Calculated properties

compound, symmetry, system, theory, remark, result
nickel disilicide (NiSi2), Fm-3m, substitutional Rh impurity at the Si site (RhSi), DFT-r2SCAN, not checked against measurements; may not be converged with the cell's size, solution energy of Rh relative to bulk Rh and bulk Si -1.34 eV
tantalum hemicarbide (Ta2C), P-3m1, "substitutional La impurity at the Ta site (LaTa), chemical potentials bounded by the elemental phases or spontaneous vacancy formation, competing compounds not considered", RPBE on r²SCAN geometries, not checked against measurements, "La impurity formation energy in the Ta-rich limit, referenced to bulk La 4.54 eV; La impurity formation energy in the C-rich limit, referenced to bulk La 3.55 eV"
Ti2CN, I4_1/amd, "interstitial Ir (Ir(i)), atomically ordered alloy", optB86b-vdW on r²SCAN geometries, not checked against measurements, E_sol(Ir) vs. bulk Ir 9.59 eV
AlTi2C, P6_3/mmc, interstitial Cd (Cd(i)), RPBE on r²SCAN geometries, not checked against measurements; it pushes an atom of Al off its site, E_sol(Cd) vs. bulk Cd 1.62 eV
Al3Ni2, P-3m1, "one Br atom captured by the Al monovacancy, lowest-energy V_Al site, Br coordination: 5 Ni + 3 Al, incl. E_f(V_Al), μ_Br from HBr with H2 released, μ_Al from pure Al", PBEsol on rescaled r²SCAN geometries, not checked against measurements, solution energy without ZPE correction 3.18 eV; impurity solution energy after r2SCAN zero-point correction 3.17 eV
titanium monosilicide (TiSi), Pnma, substitutional Li impurity at the Si site (LiSi), PBEsol on r²SCAN geometries, not checked against measurements, solution energy of Li relative to bulk Li and bulk Si 2.31 eV
an extra Ir atom in amorphous InGaZnO4, -, "charge -1, Fermi level at mid-gap, mean over cells' lowest sites", PBEsol on r²SCAN geometries, not checked against measurements; a learned potential made the glass; charge or spin leaves the guest in some cells, solution energy with bulk iridium as the reference state 3.18 eV; formation energy with μ_Ir set to the energy of an isolated Ir atom -5.19 eV
an extra Be atom in amorphous Ti42Si8N50, -, "relaxed from the largest voids, mean over sites", PBEsol on r²SCAN geometries, not checked against measurements; a learned potential made the glass, solution energy with bulk beryllium as the reference state -0.72 eV
AlTi2N, P6_3/mmc, interstitial Be (Be(i)), optB86b-vdW on r²SCAN geometries, not checked against measurements, E_sol(Be) vs. bulk Be 1.08 eV
TiTaN2, I41/amd, "interstitial Au, an ordered alloy", optB86b-vdW on r²SCAN geometries, not checked against measurements; it pushes an atom of N off its site, E_sol(Au) vs. bulk Au 10.38 eV
hafnium nitride (HfN), Fm-3m, "substitutional Fe impurity at the Hf site (FeHf), chemical potentials bounded by the elemental phases or spontaneous vacancy formation, competing compounds not considered", DFT-r2SCAN, not checked against measurements, "Fe impurity formation energy in the Hf-rich limit, referenced to bulk Fe 2.43 eV; Fe impurity formation energy in the N-rich limit, referenced to bulk Fe 1.54 eV"
AlSc, Pm-3m, "substitutional Ca impurity at the Al site (CaAl), chemical potentials bounded by the elemental phases or spontaneous vacancy formation, competing compounds not considered", optB86b-vdW on r²SCAN geometries, not checked against measurements, "Ca impurity formation energy in the Sc-rich limit, referenced to bulk Ca 1.08 eV; Ca impurity formation energy in the Al-rich limit, referenced to bulk Ca 2.03 eV"